DFT results

When an antimony-on-cadmium substitution (Sb_Cd) in cadmium telluride (CdTe) (total magnetic moment 0 μB for q = +1 and 1 μB for q = 0) is calculated with DD-r2SCAN, the mass-weighted displacement ΔQ between the charge states (+1/0) is 10.92 amu^½ Å and the largest displacement of an atom between the charge states (+1/0) is 0.80 Å. When the germanium-phosphorus pair (Ge_Si–P_Si) in beta-silicon nitride (net spin moment: 0 μB for charge -1, 1 μB for charge -2, metastable defect configuration for charge -2) is calculated with DFT-r2SCAN (remark: it has rearranged away from the named sites; one charge is never the lowest (negative U)), the mass-weighted displacement ΔQ between the charge states (-1/-2) is 2.74 amu^½ Å and the largest displacement of an atom between the charge states (-1/-2) is 0.36 Å. When C_Hf near the a-HfO2/a-SiO2 interface (a-SiO2 side, 0.1 Å from interface 2, site with 7 O nearest neighbors) is calculated with DFT-HSE06 (remark: one site in one model; includes a wider rearrangement of the stack; involves a charge at which the stack's own anions bond to each other; not converged with the cell's size; its depth differs with its charge; this method missed its lab check; includes rebonding), the mass-weighted displacement ΔQ between the charge states (+2/0) is 37.4 amu^½ Å. We ran DFT-HSE06 on V_Ga near the Al2O3/(110)-oriented In0.5Ga0.5As interface (depth 1.0 Å into In0.5Ga0.5As from interface 1 (top In0.5Ga0.5As(110)/Al2O3 interface), bonded to 3 As and 1 O) (remark: one site in one model; one charge is only metastable; the defect moves or rebonds away from this site; includes a wider rearrangement of the stack; not converged with the cell's size; this method missed its lab check; includes rebonding) and found that its mass-weighted displacement ΔQ between the charge states (+3/+2) is 9.2 amu^½ Å. We ran DFT-HSE06 on C_i near the a-Al2O3/a-InGaZn4O7 interface (5.7 Å into the amorphous InGaZn4O7 from interface 2, bonded to 3 O at charge +4, bonded to 1 In + 2 O at charge +2) (remark: one site in one model; a metastable level; the glass itself may hold the carrier; includes a wider rearrangement of the stack; not converged with the cell's size; its depth differs with its charge; this method missed its lab check; includes rebonding) and found that its mass-weighted displacement ΔQ between the charge states (+3/+2) is 31.5 amu^½ Å. We ran DD-r2SCAN on the magnesium-hydrogen pair (Mg_Hf–H_i) in HZO (HfZrO4) (Pc, #7) (total magnetic moment 0 μB for q = +1 and 1 μB for q = 0) (remark: one charge is never the lowest (negative U)) and found that its mass-weighted displacement ΔQ between the charge states (+1/0) is 5.61 amu^½ Å and its largest displacement of an atom between the charge states (+1/0) is 0.96 Å. When interstitial O near the interface of amorphous HfO2 on amorphous Al2O3 (1.9 Å into the amorphous Al2O3 from interface 1, bonded to 1 Al + 2 Hf at charge +2, bonded to 2 Al + 1 Hf at charge -2) is calculated with DFT-HSE06 (remark: one site in one model; the glass itself may hold the carrier; the defect moves or rebonds away from this site; not converged with the cell's size; its depth differs with its charge; this method missed its lab check; includes rebonding), the mass-weighted displacement ΔQ between the charge states (+2/0) is 20.5 amu^½ Å. We ran HISS on the selenium-vacancy pair (Se_As–V_As) in gallium arsenide (GaAs) (total magnetic moment 0 μB for q = +2 and 1 μB for q = +1) (remark: one charge is never the lowest (negative U); the pair isn't bound at some charges) and found that its mass-weighted displacement ΔQ between the charge states (+2/+1) is 8.52 amu^½ Å and its largest displacement of an atom between the charge states (+2/+1) is 0.66 Å.